cesium thallium indium iodide (Cs₄TlIn₃I₈) (space group P3̄m1, no. 164) / PBE / CBM effective mass 0.41 m0
Tl₄In₄ICl₃Br₄ (space group I4mm, no. 107) / LDA / CBM effective mass 0.16 m0
cesium platinum fluoride (Cs₂PtF₆) (space group Fm3̄m, no. 225) / r²SCAN+SOC / CBM effective mass 2.73 m0
indium gallium nitride (InGa₅N₆) (space group Pm, no. 6) / PBE / CBM effective mass 0.11 m0
HfSn₂SiO₈ (space group Pmmm, no. 47) / PBEsol / CBM effective mass 0.28 m0
Ga₃Al₃AsP₅ (space group Cm, no. 8) / r²SCAN (remark: doubtful) / CBM effective mass 0.36 m0
tin zinc oxide (Sn₃ZnO₄) (space group Amm2, no. 38), two-dimensional (2D) nanosheet, 2 layers thick / PBE+D3(BJ) (remark: doubtful) / CBM effective mass 0.49 m0
Ti₄PdPt₃Sn₃Si (space group R3m, no. 160) / rVV10 / CBM effective mass 1.46 m0
gamma-GaSe, two-dimensional (2D) nanosheet, 2 layers thick / r²SCAN+D3(BJ) / CBM effective mass 0.16 m0
GaAl₅AsP₅ (space group Pmm2, no. 25) / LDA / CBM effective mass 0.31 m0
Hf2ZrS3Se3 (space group Cm) / r²SCAN (remark: doubtful) / CBM effective mass 0.54 m0
Ga4SeS3 (space group Cm), sheet, 1 layer / PBE+D3(BJ) / CBM effective mass 0.21 m0